Computed values

Al7Ca2Mg12 in P-3 | r²SCAN | CIELAB lightness 90 | CIELAB a* 0.00 | CIELAB yellow-blue coordinate b* -1 | CIELAB chroma C* 1
Bi3CrPd12 in P4/mmm | r²SCAN | volume per atom 16.6 Å3/atom
Ni4P4Y3 in Immm | r²SCAN | plasma energy 2.90 eV | square root of the mean-square Fermi velocity 3.54 ×10⁵ m/s | interconnect figure of merit ρλ 21.5 ×10⁻¹⁶ Ω m² | minimum plasma frequency 1.37 eV | maximum plasma energy ħω_p 3.50 eV | ρλ along the most favorable axis 15.6 ×10⁻¹⁶ Ω m²
BaCaAu4 in P6/mmm | HSE | calculated band gap 0.00 eV